First-principles data

Formula  Symmetry  System  Method  Remark  Substitution energy [eV]
Sr₂Pt₄Ga₃As  C222, orthorhombic  Ni at the Pt position (site 1 of 3), 1 in 12  PET-OMat-S (machine-learned potential)  doubtful  1.05
AuAgIn  P3m1  Zn substituting for In (site 4 of 4), 1 in 16  HSE06  doubtful: it includes the strain energy of another functional's geometry  0.01
Ca5Ir3O12  P-62m  Fe substituting for Ir, 1 in 6  HSE06  doubtful: the cells may be in different spin or electronic states, so their differences needn't come from the stated change  -4.48
ordered SnS₁.₅Te₀.₅  -  Nb at the Sn position (next to 4 S and 2 Te) in a sheet, 1 in 12  r²SCAN  doubtful  -1.08
nevskite (BiSe)  -  Ag at the Bi position (site 2 of 3), 1 in 18  rVV10  doubtful  0.90
HfSn3S4Se4  P1  Cl substituting for S (site 1 of 3), 1 in 12  PET-MAD-S 1.6 (machine-learned potential)  doubtful: it includes the strain energy of another functional's geometry  -1.05
MgCd3S4  P-4m2  Cl substituting for S (next to 2 Cd and 2 Mg), 1 in 16  r²SCAN  -  0.85
CuAu-ordered CuInS₂  P-4m2, tetragonal  Na at the In position, 1 in 8  rMS-RPBEl  doubtful: it includes the strain energy of another functional's geometry  0.13
SrCu₂O₄  I4₁/a, tetragonal  Se at the O position, 1 in 16  r²SCAN+rVV10  -  2.99
Sc₂ZnO₄ spinel  -  In at the Zn position, 1 in 4  SevenNet-0 (machine-learned potential)  -  0.57
Zn₂Sn₂As₃Sb  C2, monoclinic  Cd at the Zn position, 1 in 8  PBEsol  -  0.28
ordered Sn₀.₅Ge₀.₅Te  Pm, monoclinic  Al at the Ge position (site 2 of 2), 1 in 8  r²SCAN  -  -0.18